Simulation summary

Within DFT (r2SCAN), KTlSe2 (I4/mcm, #140) is found to have a formation energy of -0.81 eV/atom.
Within EAM (force field), Ti4CoAg (P4/mmm) (remark: doubtful: it relaxed to a cell whose proportions differ from the given one's by over 8%) is found to have a lowest zone-center optical phonon frequency (negative if imaginary) of 77.36 1/cm.
Within MACE-MPA-0 (machine-learned potential), ordered Sc2P0.5As0.5Bi (P2/m, #10) (at 1 GPa) is found to have a lowest zone-center optical phonon frequency (negative if imaginary) of 57.77 1/cm.
W3Nb (Pm-3n) was studied in hybrid DFT (HSE06) (remark: doubtful: it includes the strain energy of another functional's geometry), where its formation energy equals 0.20 eV/atom.